First-principles data

zinc-blende aluminium antimonide, substitutional chromium on the aluminum site (CrAl) / HSE06 (remark: spin-orbit coupling matters here, and is left out; less sure for a partly filled d or f shell; a charge may not be stable; this method missed its lab check) / (0/+) level relative to the valence band maximum 0.04 eV / donor ionization energy (0/+) 1.72 eV
TaH2 on Si-terminated TaSi2(10-12) / rev-vdW-DF2 (remark: this method missed its lab check; the surface itself rearranges) / formation energy relative to Ta(s) and H2(g) -0.26 eV
Pca21-phase ZrO2 with germanium on 3.12% of its cation sites and charge-uncompensated vacancies on 3.12% of its O sites, σ = 0, one Zr31GeO62 SQS supercell, coherent polarization reversal with polar/spacer layer exchange / HSE06 on r2SCAN+rVV10 geometries (remark: not checked against measurements) / energy barrier for polarization reversal 33.5 meV per formula unit
the aqueous cleavage of the Si-O bond of Si(OH)2F-OSiH3 (a cluster model of SiO2) by water (helped by H3PO4), 3 further explicit waters, etchant at 1 mol/L, associative path / ωB97M-V/C-PCM//B3LYP-D4 (remark: this method missed its lab check) / relative Gibbs energy of TS4 (Si-O bond breaking, 25 °C, separated reactants set to zero) 48.2 kJ/mol / ΔG(separated reactants → product complex) at 25 °C 26.1 kJ/mol
P-doped (11-23)[1-100] symmetric tilt GB in hcp Ru, solute concentration at the boundary of 1 atom/0.83 nm² / RPBE (remark: the same calculation in r2SCAN missed its lab check) / lowest segregation energy, referenced to a substitutional site in bulk Ru (negative values favour segregation) -1.61 eV
dissociative electron ionisation of an isolated CI4 molecule giving neutral CI3, I⁺ and 2 outgoing electrons / r2SCAN-D4//ωB97X-D3(BJ) / 0 K thermochemical limit for the reaction 11.71 eV
gas-phase ion-pair formation e⁻ + SnHMe → SnMe⁺ + H⁻ + e⁻ / CCSD(T)//ωB97X-D3(BJ) (remark: not checked against measurements) / 0 K thermochemical limit for the reaction 8.65 eV
(101) face of alpha-cristobalite SiO2 carrying 4.9 hydroxyls per square nanometre as single silanols, C atom (bonded to 3 H and C; 2.3 Å above the adsorbate-free surface's top heavy atom) of intact adsorbed GaEt3, adsorption density 0.61 nm⁻² / HSE06 ΔSCF on r2SCAN+rVV10 geometries (remark: not checked against measurements) / C 1s binding energy shift relative to C bonded to 3 H and C in gas-phase GaEt3 -0.32 eV
monoclinic HfO2 (space group P21/c), As on O's site, on the O site with 3 Hf neighbours at a mean 2.08 Å, net spin 0 μB at charge +5 and 1 μB at charge +4, in a metastable form at charge +4 / r2SCAN (remark: it has rearranged away from the named sites; one charge is never the lowest (negative U); such barriers missed their lab check, and real ones can be far lower) / classical electron trapping barrier from configuration-coordinate potential energy curves, defect charge +5 before capture 1.75 eV / Marcus activation energy for electron capture by the defect in charge state +5 0.19 eV
AlH3(N(CH3)3) on the Al-termination of RuAl(100) / rev-vdW-DF2 (remark: this method missed its lab check on binding energies) / harmonic ΔG_ads at 200 °C, 10 Pa -0.69 eV / harmonic ΔG_ads at 300 °C, 10 Pa -0.40 eV / harmonic ΔG_ads at 400 °C, 10 Pa -0.12 eV
4H-carborundum, complex formed by substitutional arsenic on the silicon site and substitutional fluorine on the carbon site (AsSi–FC), lowest-energy structure taken separately for each charge / HSE06 (remark: it may have changed its form; not checked against measurements) / strain-induced shift in formation energy under -2% in-plane biaxial strain on (001), charge state q = 0 -49 meV / strain-induced shift in formation energy under +2% in-plane biaxial strain on (001), charge state q = 0 -762 meV
In-Ga-Zn oxide (amorphous, 3:1:1 metal atomic ratio), O atom (of a hydroxyl; neighbours Ga at 1.94 Å (which has 4 O), Zn at 2.06 Å (4 O); H at 0.972 Å; 0.97 Å from the defect) at interstitial H (charge +1; as a hydroxyl; nearest metals Ga at 2.4 Å, Zn at 2.7 Å, Zn at 2.8 Å, Zn at 2.9 Å and Ga at 3.0 Å) / LAK with a full core hole on r2SCAN geometries (remark: such values missed their lab check; a learned potential made the glass) / oxygen K-edge absorption threshold shift ΔE relative to the same atom in the absence of the defect 1.74 eV / change in oxygen K-edge X-ray absorption centroid energy from that of the same atom without the defect 0.93 eV
amorphous InGaZnO4 of low density (4.75 g/cm³), Ga atom (bonded to 4 O; 3.37 Å from the defect) at an O vacancy holding two H (charge +2; as one H on metal and a hydroxyl; the missing O was bonded to 2 In, 1 Ga and 1 Zn; nearest metals Ga at 1.9 Å, In at 2.2 Å, In at 2.6 Å, Zn at 2.6 Å and Zn at 3.5 Å) / r2SCAN (remark: such values missed their lab check; a learned potential made the glass) / ⁷¹Ga quadrupole coupling constant (C_Q) 14.3 MHz / EFG tensor asymmetry 0.81
HCOOH* → COOH* + H* on Mo(110) precovered with 5.3 Cl/nm², cell cross-section 1.12 nm^2 / rev-vdW-DF2 (remark: not checked against measurements; the layer rearranges into a higher form than its reference, and a lower one may exist) / reaction energy E_rxn, non-interacting separate adsorbates -0.56 eV
gaseous CuI2, name: copper diiodide / ωB97M-V//ωB97X-D3(BJ) / contribution of iodine 5p atomic orbitals to the molecular orbital that loses an electron on vertical ionization 91 % / contribution of copper 3d atomic orbitals to the molecular orbital that loses an electron on vertical ionization 8 % / √⟨r²⟩ of the orbital emptied upon vertical ionization 2.6 Å
dangling bond of N3≡Ga• type near the Si3N4 interface with both polar faces of GaN, 0.6 Å into the GaN from interface 1, the Ga face, (0001), of GaN against Si3N4, total charge 0, reaction: Ga-H + H′2 → Ga-H′ + HH′ / RPBE (remark: one path at one site in one model; the H2 is bound to the site; not checked against measurements) / E_rel of the initial state (ref. charge-neutral passivated site alone and free H2) 1.17 eV / TS energy vs. isolated neutral passivated site + H2(g) 1.95 eV
Si(111), with one H on each top Si atom, etch step (*Si)Si(OH)3 + H2O(g) → *SiH + Si(OH)4(g) (H2O breaking the last Si-Si back bond; once the site has reacted with 2 H2O), 1.15 nm² cell / RPBE//r2SCAN+rVV10 (remark: r2SCAN+rVV10 missed its lab check on barriers) / E_act (adsorbed reactants → TS) 1.44 eV / relative TS energy (separated reactants = 0) 1.23 eV
Pt2Te3 (space group R-3m, no. 166), crystal structure from r2SCAN / HSE06 + Boltzmann transport with a constant relaxation time (remark: the same calculation in r2SCAN missed its lab check on Hall coefficients for a constant mean free path; without dispersion, so weakly bound layers or chains may lie too far apart; so anisotropic that a polycrystal's value can lie far from the mean) / ordinary Hall coefficient for B ∥ a and ωcτ ≪ 1 at 295 K (RH < 0 for electrons) 9.94 ×10⁻¹⁰ m³/C / low-field ordinary Hall coefficient RH at 295 K for B ∥ c 8.45 ×10⁻¹⁰ m³/C / orientation-averaged normal Hall coefficient at 295 K (low field, negative for n-type conduction) 9.44 ×10⁻¹⁰ m³/C
cyclo[CH2CH2CH2CH2CH]* → cyclo[CH2CH2CH2CHCH]* + H* on Ir(111) / harmonic transition-state theory on optB88-vdW//rev-vdW-DF2 (remark: the same calculation in rev-vdW-DF2 missed its lab check on barriers) / decadic logarithm of the forward rate coefficient in s⁻¹ at 200 °C 9.4 / decadic logarithm of the forward rate coefficient in s⁻¹ at 300 °C 10.0 / decadic logarithm of the forward rate coefficient in s⁻¹ at 400 °C 10.5 / log10 of the reverse rate constant in s⁻¹ at 300 °C, per site at unit coverages 6.2
gas-phase dissociation InMe(NMe2)⁺ → In(NMe2) + CH3⁺ / ωB97M-V//ωB97X-D3(BJ) (remark: not checked against measurements) / dissociation energy (T = 0 K) 4.46 eV
the reaction Ni(EtCp)* + O* → Ni(cyclo[C(CHCH3)CHCHCHCH])* + OH* on Ni(111) / RPBE//rev-vdW-DF2 (remark: the barrier may be too low, as DFT didn't follow the whole path; the top lies below the separated reactants or products) / Ea relative to separately adsorbed reactants 0.94 eV
β-Ga2O3:Si (C2/m, [Si] = 9.5×10²⁰ cm⁻³, on 2.5% of Ga sites), neutral dopants periodically arranged on sites with 4-fold oxygen coordination, undoped lattice constants from r2SCAN, SOC omitted / r2SCAN (remark: the same calculation in HSE06 missed its lab check) / theoretical bandgap shift of the undoped host with the same number of added electrons and a uniform compensating background -0.012 eV / increase in the absorption threshold energy on adding the same number of electrons to the undoped host in jellium 1.039 eV / optical effective mass of the undoped host with the same number of electrons added in a jellium background 0.425 m_e / unscreened ħω_p (undoped host, same electron count, jellium background) 1.76 eV
amorphous Ga-Zn oxide (Ga:Zn = 2:1), O atom (bonded to 3 Ga and 1 Zn; to 3 Ga without the defect; 2.45 Å from the defect) at interstitial H (charge -1; as H on metal; nearest metals Ga at 1.7 Å, Ga at 1.8 Å, Ga at 3.2 Å, Ga at 3.3 Å and Ga at 3.6 Å) / HSE06 on r2SCAN geometries (remark: such values missed their lab check; a learned potential made the glass; usually not the lowest form at this charge; includes a lasting rearrangement of the glass) / NQCC C_Q for ¹⁷O -2.59 MHz
V_Se–V_Se (adjacent, same plane) in free-standing 1T-PtSe2 monolayer / HSE06 (remark: the spin is unsure; may be a broken-symmetry spin state; such sites, shapes and spins missed their lab check) / net spin magnetic moment (q = -2) 0.0 μB